rev-vdW-DF2//r2SCAN+rVV10 predicts that the reaction OH(surface) + HCl(g) → Cl(surface) + H2O(g) on OH-terminated Si(111) (one OH per top Si) with 7.8 OH per nm² replaced by Cl (cell area 1.15 nm²) (remark: r2SCAN+rVV10 missed its lab check on metals) has an integral reaction energy at this coverage, averaged from zero coverage of -0.15 eV and a mean ΔE_rxn from 5.2 nm⁻² up to this coverage of -0.11 eV.
r2SCAN+rVV10 predicts that the reaction 2 N(surface) + 3/2 O2(g) → 3 O(surface) + N2(g) on initially bare GaN(10-10), after replacing 2 N by 3 O at 1.0 places per nm² (0.99 nm² cell) (remark: not checked against measurements) has an integral reaction energy at this coverage, averaged from zero coverage of -8.63 eV.
r2SCAN+rVV10 gives the reaction HI(g) → I(surface) + 1/2 H2(g) on 4H-SiC(11-20) with 3.7 I per nm² adsorbed onto the initially bare surface (cell area 1.07 nm²) (remark: this method missed its lab check on metals) an integral reaction energy at this coverage, averaged from zero coverage of -1.52 eV.
rev-vdW-DF2//r2SCAN+rVV10 predicts that the reaction H2S(g) → S(surface) + H2(g) on S/ZrN(100) with 1.2 S atoms nm⁻² adsorbed on the originally clean surface (cell area 0.84 nm²) (remark: not checked against measurements) has an integral reaction energy at this coverage, averaged from zero coverage of -1.52 eV.